Q: What does TM give for CrV3P4 (space group Pm)?
A: The N(E) within ~0.2 eV of EF is 0.541 states/eV per atom.